Compound  Space group  Method  Magnetization M [μB/atom]
Pt$_{2}$TiO$_{6}$  P2/m, monoclinic  HSE06 hybrid DFT  0.00